Computed values

We ran HSE06 (partly with r2SCAN force constants) + T-matrix and Boltzmann transport on V on In's site in bixbyite In2O3 (space group Ia-3) (C2-symmetric In site, charge +2, no free-carrier scattering, 1e20 defects/cm³) (remark: the same calculation in r2SCAN missed its lab check on dopants that give free carriers; the defect's scattering is probably a little low) and found that its κL (300 K, boundary MFP 20 nm) is 3.21 W m-1 K-1, its κL (300 K, boundary MFP 100 nm) is 5.02 W m-1 K-1 and its κL (300 K, boundary MFP 1000 nm) is 8.25 W m-1 K-1. When Cu on C's site in 4H-SiC (space group P63mc) (4H polytype, quasi-cubic (k) C site, neutral, 3 unpaired electrons, 1e20 defects/cm³, averaged over directions) is calculated with r2SCAN + T-matrix and Boltzmann transport (remark: this method missed its lab check; leaves out scattering by the defect's spin or reorientation), the κL (300 K, boundary MFP 20 nm) is 24.2 W m-1 K-1, the κL (300 K, boundary MFP 100 nm) is 50.3 W m-1 K-1 and the κL (300 K, boundary MFP 1000 nm) is 84.1 W m-1 K-1.